Computed values

Within DLPNO-CCSD(T)/CBS//B3LYP-D4 plus ωB97M-V/SMD solvation, the wet-etch reaction in which aqueous F⁻ breaks the Ge-H bond of a GeH(SiH₃)F-H cluster modeling SiGe (3 further explicit waters, etchant at 1 mol/L, associative path) (remark: this method missed its lab check; the change with temperature is unreliable; ωB97M-V's barriers for Ge and SiGe are far above those from measured etch rates) is found to have a per-bond log10 TST rate (rate in s⁻¹) for 1 M etchant at T = 80 °C of -13.0. Within r2SCAN-D4/SMD//B3LYP-D4, the wet-etch step in which H₃PO₄ in water breaks the Ga-P bond of the GaP cluster model GaCl₂(H₂O)-PH₂ (3 further explicit waters, etchant at 1 mol/L, a path on which the metal first binds the new group) (remark: this method missed its lab check; the change with temperature is unreliable; the metal has fewer neighbors than in many solids, so may react far more easily than its film; the metal may hold too few waters; ωB97M-V's barriers on metals are below measured ones) is found to have a per-bond log10 TST rate (rate in s⁻¹) for 1 M etchant at T = 80 °C of 6.0 and a per-bond log10 TST rate (rate in s⁻¹) for 1 M etchant at T = 160 °C of 5.3. Within PBE0-D3(BJ)/SMD//B3LYP-D4, the aqueous cleavage of the Hf-O bond of Hf(OH)3-OTi(OH)3 (a cluster model of doped or mixed HfO2) by acid hydrolysis with H3O⁺ (3 further explicit waters, etchant at 1 mol/L, hydrolysis) (remark: this method missed its lab check; the change with temperature is unreliable; the metal has fewer neighbors than in many solids, so may react far more easily than its film; the metal may hold too few waters; ωB97M-V's barriers on metals are below measured ones; forms with a further bridge, which can be much lower, were left out) is found to have a per-bond log10 TST rate (rate in s⁻¹) for 1 M etchant at T = 80 °C of 2.5 and a per-bond log10 TST rate (rate in s⁻¹) for 1 M etchant at T = 160 °C of 4.2. Within PBE0-D3(BJ)/SMD//B3LYP-D4, the wet-etch step in which HF in water breaks the Si-O bond of the SiO₂ cluster model Si(OH)F₂-OSi(OH)₃ (3 further explicit waters, etchant at 1 mol/L, associative path) (remark: this method missed its lab check; the change with temperature is unreliable) is found to have a per-bond log10 TST rate (rate in s⁻¹) for 1 M etchant at T = 80 °C of 6.6. Within PBE0-D3(BJ)/SMD//B3LYP-D4, the wet-etch step in which NH₃ in water breaks the Ge-O bond of the GeO₂ cluster model Ge(OH)₃-OGe(OH)₃ (3 further explicit waters, etchant at 1 mol/L, associative path) (remark: this method missed its lab check; the change with temperature is unreliable) is found to have a per-bond log10 TST rate (rate in s⁻¹) for 1 M etchant at T = 80 °C of 2.4. Within PBE0-D3(BJ)/SMD//B3LYP-D4, the aqueous oxidation of the Ga-As bond of GaCl2(H2O)-AsH2 (a cluster model of GaAs) by Br2 (3 further explicit waters, etchant at 1 mol/L, multistep oxidation) (remark: this method missed its lab check; the change with temperature is unreliable; the metal has fewer neighbors than in many solids, so may react far more easily than its film; the metal may hold too few waters; ωB97M-V's barriers on metals are below measured ones) is found to have a per-bond log10 TST rate (rate in s⁻¹) for 1 M etchant at T = 80 °C of -2.4. Within r2SCAN-D4/SMD//B3LYP-D4, the aqueous cleavage of the Si-O bond of Si(OH)3-OC2H5 (a cluster model of deposited SiO2) by F⁻ (3 further explicit waters, etchant at 1 mol/L, associative path) (remark: this method missed its lab check; the change with temperature is unreliable) is found to have a per-bond log10 TST rate (rate in s⁻¹) for 1 M etchant at T = 80 °C of 1.7. Within DLPNO-CCSD(T)/CBS//B3LYP-D4 plus ωB97M-V/SMD solvation, aqueous Si-O scission with F⁻ as the etching species (Si(OSiH₃)(OH)₂-OH cluster for SiO₂) (3 further explicit waters, etchant at 1 mol/L, associative path) (remark: this method missed its lab check; the change with temperature is unreliable) is found to have a per-bond log10 TST rate (rate in s⁻¹) for 1 M etchant at T = 80 °C of -1.5. Within r2SCAN-D4/SMD//B3LYP-D4, the oxidative attack of H₂O₂ on the Si–Ge bond of the SiH₂(OH)–Ge(GeH₃)₃ cluster model of SiGe in water (3 further explicit waters, etchant at 1 mol/L, multistep oxidation) (remark: this method missed its lab check; the change with temperature is unreliable; ωB97M-V's barriers for Ge and SiGe are far above those from measured etch rates) is found to have a per-bond log10 TST rate (rate in s⁻¹) for 1 M etchant at T = 80 °C of 1.7. Within PBE0-D3(BJ)/SMD//B3LYP-D4, the wet-etch step in which aqueous OH⁻ breaks the Al-N bond of the AlN cluster model Al(OH)₂(H₂O)-NHAl(OH)₂(H₂O) (3 further explicit waters, etchant at 1 mol/L, hydrolysis) (remark: this method missed its lab check; the change with temperature is unreliable; the metal has fewer neighbors than in many solids, so may react far more easily than its film; the metal may hold too few waters; ωB97M-V's barriers on metals are below measured ones; forms with a further bridge, which can be much lower, were left out) is found to have a per-bond log10 TST rate (rate in s⁻¹) for 1 M etchant at T = 80 °C of 5.0. the aqueous cleavage of the Si-O bond of Si(OSiH3)(OH)F-OSiH3 (a cluster model of SiO2) by water (3 further explicit waters, in pure water, associative path) was studied in ωB97M-V/C-PCM//B3LYP-D4 (remark: this method missed its lab check; the change with temperature is unreliable), where its log10 of the pseudo-first-order Eyring rate constant per bond in s⁻¹ at 80 °C in pure water equals 1.1 and its log10 of the pseudo-first-order Eyring rate constant per bond in s⁻¹ at 160 °C in pure water equals 1.6. the wet-etch step in which HCl in water breaks the Si-O bond of the SiO₂ cluster model Si(OSiH₃)F₂-OSiH₃ (3 further explicit waters, etchant at 1 mol/L, its parts already together, associative path) was studied in LC-ωPBE-D3(BJ)/SMD//B3LYP-D4 (remark: this method missed its lab check; the change with temperature is unreliable), where its lg(k/s⁻¹) per bond from Eyring theory at 80 °C and c(preassociated etchant) = 1 mol/L equals -2.4. Within r2SCAN-D4/SMD//B3LYP-D4, aqueous Si-O scission with F⁻ as the etching species (Si(OSiH₃)₂(OH)-OSiH₃ cluster for SiO₂) (3 further explicit waters, etchant at 1 mol/L, associative path) (remark: this method missed its lab check; the change with temperature is unreliable) is found to have a per-bond log10 TST rate (rate in s⁻¹) for 1 M etchant at T = 80 °C of 1.4. Within r2SCAN-D4/SMD//B3LYP-D4, the aqueous cleavage of the Hf-O bond of HfF3-OSi(OH)3 (a cluster model of a silicate of Hf) by H2O2 (keeping its O-O bond) (3 further explicit waters, etchant at 1 mol/L, a path on which the metal first binds the new group) (remark: this method missed its lab check; the change with temperature is unreliable; the metal has fewer neighbors than in many solids, so may react far more easily than its film; the metal may hold too few waters; ωB97M-V's barriers on metals are below measured ones; forms with a further bridge, which can be much lower, were left out) is found to have a per-bond log10 TST rate (rate in s⁻¹) for 1 M etchant at T = 80 °C of 5.4. HF-mediated Si–O bond hydrolysis in SiF₃–OSi(OH)₃ (SiO₂ cluster model) in water (3 further explicit waters, etchant at 1 mol/L, associative path) was studied in PBE0-D3(BJ)/SMD//B3LYP-D4 (remark: this method missed its lab check; the change with temperature is unreliable), where its per-bond log10 TST rate (rate in s⁻¹) for 1 M etchant at T = 80 °C equals 4.8. Within DLPNO-CCSD(T)/CBS//B3LYP-D4 plus ωB97M-V/SMD solvation, the aqueous cleavage of the Si-Si bond of SiH2(SiH3)-SiH3 (a cluster model of silicon) by water (helped by NH3) (3 further explicit waters, etchant at 1 mol/L, associative path) (remark: this method missed its lab check; the change with temperature is unreliable) is found to have a per-bond log10 TST rate (rate in s⁻¹) for 1 M etchant at T = 80 °C of -3.5. Within PBE0-D3(BJ)/SMD//B3LYP-D4, the aqueous reaction between the OH⁻ anion and SiCl₂(OH)-Cl that breaks the Si–Cl bond (3 further explicit waters, etchant at 1 mol/L, associative path) (remark: this method missed its lab check; the change with temperature is unreliable) is found to have a per-bond log10 TST rate (rate in s⁻¹) for 1 M etchant at T = 80 °C of 1.9. the aqueous cleavage of the Si-N bond of Si(OPO(OH)2)(OH)2-NHSiH3 (a cluster model of nitride in phosphoric acid) by acid hydrolysis with H3O⁺ (3 further explicit waters, etchant at 1 mol/L, associative path) was studied in LC-ωPBE-D3(BJ)/SMD//B3LYP-D4 (remark: this method missed its lab check; the change with temperature is unreliable; ωB97M-V's Si-N barriers are far below those from measured etch rates), where its per-bond log10 TST rate (rate in s⁻¹) for 1 M etchant at T = 80 °C equals 7.6 and its per-bond log10 TST rate (rate in s⁻¹) for 1 M etchant at T = 160 °C equals 6.5. the neutral hydrolysis of the B–O bond of the borosilicate glass model cluster B(OH)₂–OSi(OH)₃ in water (3 further explicit waters, in pure water, associative path) was studied in r2SCAN-D4/SMD//B3LYP-D4 (remark: this method missed its lab check; the change with temperature is unreliable), where its log10 of the pseudo-first-order Eyring rate constant per bond in s⁻¹ at 80 °C in pure water equals 5.2 and its log10 of the pseudo-first-order Eyring rate constant per bond in s⁻¹ at 160 °C in pure water equals 4.8. Within PBE0-D3(BJ)/SMD//B3LYP-D4, the aqueous cleavage of the Ga-O bond of Ga(OH)2(H2O)-OIn(OH)2(H2O) (a cluster model of an oxide of In, Ga, Zn or Sn, such as IGZO or ITO) by H2O2 (keeping its O-O bond) (3 further explicit waters, etchant at 1 mol/L, a path on which the metal first binds the new group) (remark: this method missed its lab check; the change with temperature is unreliable; the metal has fewer neighbors than in many solids, so may react far more easily than its film; the metal may hold too few waters; ωB97M-V's barriers on metals are below measured ones; forms with a further bridge, which can be much lower, were left out) is found to have a per-bond log10 TST rate (rate in s⁻¹) for 1 M etchant at T = 80 °C of 6.1. Within DLPNO-CCSD(T)/CBS//B3LYP-D4 plus ωB97M-V/SMD solvation, the aqueous cleavage of the Si-Cl bond of Si(OSiH3)(OH)2-Cl (a cluster model of SiO2 with leftover Cl) by water (3 further explicit waters, in pure water, direct path with no adduct) (remark: this method missed its lab check; the change with temperature is unreliable) is found to have a log10 of the pseudo-first-order Eyring rate constant per bond in s⁻¹ at 80 °C in pure water of 4.9 and a log10 of the pseudo-first-order Eyring rate constant per bond in s⁻¹ at 160 °C in pure water of 4.9. Within LC-ωPBE-D3(BJ)/SMD//B3LYP-D4, the aqueous oxidation of the Si-H bond of Si-H on the dimer of a nine-atom cage cut from Si(100) and capped with H (a cluster model of silicon) by H2O2 (3 further explicit waters, etchant at 1 mol/L, multistep oxidation) (remark: this method missed its lab check; the change with temperature is unreliable) is found to have a per-bond log10 TST rate (rate in s⁻¹) for 1 M etchant at T = 80 °C of -12.3. Si-N bond breaking in silicon nitride (modeled by the cluster Si(NH₂)₂F-NHSiH₃) by H2O with assistance from F⁻ in aqueous solution (3 further explicit waters, etchant at 1 mol/L, associative path) was studied in PBE0-D3(BJ)/SMD//B3LYP-D4 (remark: this method missed its lab check; the change with temperature is unreliable; probably overstates the barrier, as another protonated group would leave first; ωB97M-V's Si-N barriers are far below those from measured etch rates), where its per-bond log10 TST rate (rate in s⁻¹) for 1 M etchant at T = 80 °C equals 1.7. Within PBE0-D3(BJ)/SMD//B3LYP-D4, the aqueous-phase reaction Si(GeH₃)₂(OH)-SiH₃ + OH⁻ (Si–Si cleavage, SiGe cluster model) (3 further explicit waters, etchant at 1 mol/L, associative path) (remark: this method missed its lab check; the change with temperature is unreliable) is found to have a per-bond log10 TST rate (rate in s⁻¹) for 1 M etchant at T = 80 °C of 3.2.